Simulation summary

Formula & Space group & System & Method & Remark & Result \\
\hline
tellurium trioxide & #114 & - & TPSSh & - & threshold energy for strong absorption (10 per micrometer) 2.487 eV; spectral reflectance at 589 nm 19.14 %; refractive index at 589 nm 2.522; Im(ñ) at 589 nm 0.267; refractive index at 193 nm 1.942; Im(ñ) at 193 nm 0.597 \\
Zn2GeO4 & R-3 & -3% uniaxial strain along [0001], other dimensions held & PET-OMAD-S+D3(BJ) (machine-learned potential) & - & E(ε) − E(0) 7.783 meV per atom; axial stress under uniaxial loading (tensile positive) -6.374 GPa \\
SrCaIrPtSn$_{4}$ & #38 & +1% biaxial strain in the (001) plane, other dimensions held & BEEF-vdW & - & density of states within about 0.2 eV of the Fermi energy 0.413 states/eV per atom \\
Ta$_{2}$CrCo & #123 & - & PET-OMat-S (machine-learned potential) & without LO-TO splitting & highest-frequency Γ mode without LO–TO splitting 271 cm⁻¹ \\
GdPdAl & #62 & - & DFT-PBEsol & - & bulk modulus B$_{0}$ 101 GPa \\
Pb$_{6}$S$_{2}$SeTe$_{3}$ & #12 & - & DFT-PBEsol & - & median optical excitation energy 2.150 eV \\
B20 iron monosilicide & - & -1.5% biaxial strain in the (110) plane & DFT-r2SCAN & - & threshold energy for strong absorption (10 per micrometer) 0.840 eV; spectral reflectance at 589 nm 48.26 %; refractive index at 589 nm 4.298; Im(ñ) at 589 nm 2.271; refractive index at 193 nm 2.974; Im(ñ) at 193 nm 2.245 \\
CoRuNi$_{4}$Zn$_{2}$C$_{2}$ & #139 & - & PET-OMat-S (machine-learned potential) & - & V/N 11.0 A^3/atom \\